Calculated properties

formula, space group, system, method, remark, bulk modulus [GPa]
Zr₆CuSn, Pm3̄, -, PBEsol, -, 111
Hf₅Ni₄Ge, P4/mmm, -, PET-OMat-S (machine-learned potential), -, 135
Co₃Ni₂, P4/mmm, -, PBEsol, -, 240
SrAg₂Al₃, P6/mmm, -, PET-OMat-S (machine-learned potential), -, 66
Fr₂KI₃, P3̄m1, P3m1 order with 33% unlike pairs, PET-MAD-S 1.6+D3(BJ) (machine-learned potential), -, 10
La₂LuSn₂, Immm, -, r²SCAN, -, 57
Sc₄CoCu₃, Pmm2, -, MACE-MPA-0 (machine-learned potential), -, 76
Sc₅As₄S, I4/mmm, -, r²SCAN, -, 94
CsRbNa4As2, Pmm2, -, MACE-MPA-0 (machine-learned potential), -, 15
AgAu₂InBi₂, P4̄m2, -, WC, -, 79
Li₃AgLu₄Se₈, P3̄m1, -, r²SCAN, -, 50
Pb₇Se₃Te₄, R3m, -, MACE-MPA-0 (machine-learned potential), -, 40
MgAu₂CoC, P4/mmm, -, HSE06, "doubtful: the run may have ended in a false, metastable or unconverged electronic or spin state", 124
CoAu₅, P4/mmm, -, PBEsol, -, 178
Pd₂Ga, I4/mcm, -, PET-MAD-S 1.6 (machine-learned potential), -, 137
La₄Zn₃, R3̄, -, PBEsol, -, 46
Ti₄CoPd, P4/mmm, -, PBEsol, -, 157
CaSiS₃, Pm3̄m, -, WC, -, 78
Ca₂LiGa₃Al₄, P4̄m2, -, PET-OMat-S (machine-learned potential), -, 50
YbAu₂, Fd3̄m, -, PET-OMat-S (machine-learned potential), -, 110
Pt₂Cu₇, P3̄1m, -, r²SCAN, -, 185
Eu₃Mg₄Y, P4/mmm, -, r²SCAN, -, 27
ZnHg₄SeTe₄, Imm2, -, PET-OMAD-S (machine-learned potential), -, 44
HfCr₃C₂N₂, R3̄m, -, PBEsol, not the ground state, 204
NaSr₃Pd, I4mm, -, PBEsol, -, 15
Ca₂Li₂STeF₂, P4mm, -, rev-vdW-DF2, -, 51
LaIrSbO₆, P3̄1m, -, MACE-MPA-0 (machine-learned potential), -, 118
OsAl₂B₂, P4/mbm, on the lattice of FeAl2B2, PBEsol, -, 340
Cr4IrRhSi2, P-4m2, -, PET-OMat-S (machine-learned potential), -, 210
NbNi₂Al₃, P4/mmm, -, PET-OMat-S (machine-learned potential), -, 155
ScInPbI₆, P312, -, SevenNet-l3i5 (machine-learned potential), -, 8
RbAuF₆, R3̄, -, PBEsol, -, 15